Calculations on the Zr-vacancy pair (Zr(Ga)–v(Ga)) in monoclinic gallia (on the Ga site with 4 O neighbours at a mean 1.84 Å and the Ga site with 4 O neighbours at a mean 1.84 Å, net spin 1 μB at charge -1 and 0 μB at charge -2, in a metastable form at charge -1) with HISS (remark: it has rearranged away from the named sites; one charge is never the lowest (negative U); the host also self-traps holes; such barriers missed their lab check, and real ones can be far lower) yield a ΔE_b for h⁺ capture (Marcus), initial charge state -2 of 0.07 eV.
With HISS, we obtain for a substitutional Zn impurity at the In site in cubic indium sesquioxide (on the In site with 6 O neighbours at a mean 2.19 Å, net spin 2 μB at charge +1 and 1 μB at charge 0) (remark: the same atoms are lower as another defect; the carrier changes its orbital on the way; such barriers missed their lab check, and real ones can be far lower) a Marcus barrier for electron capture in charge state +1 of 0.35 eV.
Calculations on O on N's site next to a vacancy of Ga in wurtzite GaN in P63mc (net spin 2 μB at charge 0 and 1 μB at charge -1) with HISS (remark: the spin is unsure; such barriers missed their lab check, and real ones can be far lower) yield a Marcus barrier for electron capture in charge state 0 of 0.73 eV and a ΔE_b for h⁺ capture (Marcus), initial charge state -1 of 0.46 eV.
With DD-r2SCAN, we obtain for the Ge-vacancy pair (Ge(Si)–v(Si)) in 4H-carborundum (on the quasi-cubic site of Si and the quasi-cubic site of Si, net spin 2 μB at charge -2 and 1 μB at charge -3) (remark: the spin is unsure; the pair isn't bound at some charges; the carrier changes its orbital on the way; such barriers missed their lab check, and real ones can be far lower) a Marcus barrier for electron capture in charge state -2 of 0.05 eV.
Calculations on the Be-H pair (Be(C)–H(i)) in carbon (C) in Fd-3m (net spin 1 μB at charge 0 and 0 μB at charge -1) with DD-r2SCAN (remark: such barriers missed their lab check, and real ones can be far lower) yield a ΔE_b for h⁺ capture (Marcus), initial charge state -1 of 0.27 eV.
With HSE, we obtain for a substitutional N impurity at the O site in ordered Hf0.5Zr0.5O2 in Pc (on the O site with 2 Hf + 2 Zr neighbours at a mean 2.19 Å, and after taking an electron on the O site with 2 Hf + 2 Zr neighbours at a mean 2.19 Å, net spin 0 μB at charge +5 and 1 μB at charge +4, in a metastable form at charge +4) (remark: it has rearranged away from the named sites; one charge is never the lowest (negative U); an unsure charge correction; the carrier changes its orbital on the way; a lower structure may be missing; such barriers missed their lab check, and real ones can be far lower) a Marcus barrier for electron capture in charge state +5 of 0.04 eV.
Calculations on the N-Se pair (N(Si)–Se(Si)) in elemental silicon (Si) (net spin 0 μB at charge +1 and 1 μB at charge 0) with DD-r2SCAN (remark: depends on the cell's size; such barriers missed their lab check, and real ones can be far lower) yield a Marcus barrier for electron capture in charge state +1 of 0.18 eV.
Calculations on a substitutional Ni impurity at the Ti site in anatase titania in I4_1/amd (net spin 1 μB at charge -1 and 2 μB at charge -2) with DD-r2SCAN (remark: from an extrapolated curve; such barriers missed their lab check, and real ones can be far lower) yield a Marcus barrier for electron capture in charge state -1 of 0.26 eV.